Computed values

- orthorhombic Al3Ga2Ti2Ge (space group C222, orthorhombic): r2SCAN meta-GGA computed band gap 0.0 eV
- Lu5Cr3O12 (space group Pmc21): r2SCAN+U computed band gap 2.9 eV